* scandium phosphide (ScP) in Fm-3m, in the unit cell of GaP: DFT (PBEsol) density of states within about 0.2 eV of the Fermi energy 0.135 states/eV per atom, G_Hill 76.62 GPa, aggregate Young's modulus Y (VRH) 196.0 GPa, C11 351.2 GPa, C12 45.98 GPa, C44 46.42 GPa
* Cu8AgAu intermetallic in P2/m, in the unit cell of Pt8AgAu: HSE06 hybrid DFT density of states within about 0.2 eV of the Fermi energy 0.241 states/eV per atom
* Ti5V2 in R-3m: DFT (PBEsol) density of states within about 0.2 eV of the Fermi energy 1.589 states/eV per atom
* CoMo2Si2 in C2/m, on the lattice of CoTi2Si2: DFT (PBEsol) density of states within about 0.2 eV of the Fermi energy 0.893 states/eV per atom
* Ti2VW3 in P4/mmm: mBEEF density of states within about 0.2 eV of the Fermi energy 1.401 states/eV per atom
* HgZr2Mo intermetallic in P4/mmm, in the unit cell of MgZr2Mo: DFT (PBEsol) density of states within about 0.2 eV of the Fermi energy 0.817 states/eV per atom, average band velocity magnitude at E_F 3.709 10⁵ m/s
* Sr2PtCd3Ga4 in P-4m2: HISS density of states within about 0.2 eV of the Fermi energy 0.354 states/eV per atom
* Nb3Sb2 in R-3m, at 2 GPa: DFT-LDA density of states within about 0.2 eV of the Fermi energy 0.699 states/eV per atom
* V7Cr intermetallic in I4/mmm: r²SCAN+rVV10 density of states within about 0.2 eV of the Fermi energy 1.516 states/eV per atom
* CrFe5Pt in R3m, on the lattice of CrFe5Ni: SOGGA11 density of states within about 0.2 eV of the Fermi energy 1.425 states/eV per atom, spin polarization P close to the Fermi level 1.85 %, largest atomic spin magnetic moment 0.706 μ_B
* Y2Ni2CGe2 in C2/m: vdW-DF2 density of states within about 0.2 eV of the Fermi energy 0.657 states/eV per atom
* MnCu4Hg5 in P4/mmm: DFT (PBEsol) density of states within about 0.2 eV of the Fermi energy 0.371 states/eV per atom, spin polarization P close to the Fermi level -23.11 %, largest atomic spin magnetic moment 3.692 μ_B
* KVHFBr2 in Pmmm, in the unit cell of KVHFCl2: TASK density of states within about 0.2 eV of the Fermi energy 0.414 states/eV per atom, spin polarization P close to the Fermi level 100 %, largest atomic spin magnetic moment 2.016 μ_B
* TiRuPtAl intermetallic in I-4m2: r²SCAN+rVV10 density of states within about 0.2 eV of the Fermi energy 0.250 states/eV per atom, average band velocity magnitude at E_F 6.620 10⁵ m/s
* P4Te3 in R-3m: r2SCAN meta-GGA density of states within about 0.2 eV of the Fermi energy 0.143 states/eV per atom, G_Hill 17.18 GPa, aggregate Young's modulus Y (VRH) 42.72 GPa, C11 107.8 GPa, C12 43.21 GPa, C13 26.05 GPa
* ScTiCoZn intermetallic in P4mm, in the unit cell of ScZrCoZn: r2SCAN meta-GGA density of states within about 0.2 eV of the Fermi energy 0.660 states/eV per atom, average band velocity magnitude at E_F 2.863 10⁵ m/s, spin polarization P close to the Fermi level 4.12 %, largest atomic spin magnetic moment 1.617 μ_B
* MnFe3PtCo in Pmm2, on the lattice of MnFe3PtPd: DFT (PBEsol) (remark: doubtful) density of states within about 0.2 eV of the Fermi energy 1.243 states/eV per atom, magnetocrystalline anisotropy K per atom (K > 0 for an easy axis) -0.328 meV atom⁻¹, uniaxial magnetocrystalline anisotropy constant K_u (positive for easy axis) -4.203 MJ/m³
* Rb2Sc2Bi2S in I4/mmm, on the lattice of Cs2Sc2Bi2S: r²SCAN+rVV10 density of states within about 0.2 eV of the Fermi energy 0.196 states/eV per atom
* Ti2SnS4Te2 in Cm: DFT-LDA density of states within about 0.2 eV of the Fermi energy 0.294 states/eV per atom
* Nb7Ni intermetallic in Im-3m: BEEF-vdW density of states within about 0.2 eV of the Fermi energy 1.015 states/eV per atom, G_Hill 56.99 GPa, aggregate Young's modulus Y (VRH) 153.8 GPa, C11 267.6 GPa, C12 120.5 GPa, C44 48.02 GPa
* CuAuSn in I4/mmm: MS1 density of states within about 0.2 eV of the Fermi energy 0.287 states/eV per atom
* Co2NiAl intermetallic in Fm-3m, ε_[111] = +1.6%, uniaxial: LDA (VWN) density of states within about 0.2 eV of the Fermi energy 1.095 states/eV per atom, average band velocity magnitude at E_F 1.900 10⁵ m/s, spin polarization P close to the Fermi level -59.50 %, largest atomic spin magnetic moment 0.921 μ_B
* hafnium zirconium tantalum selenide (HfZrTaSe6) in Cm: v2-sregTM density of states within about 0.2 eV of the Fermi energy 0.340 states/eV per atom
* YRuPO in P4/nmm: HSE06 hybrid DFT density of states within about 0.2 eV of the Fermi energy 0.215 states/eV per atom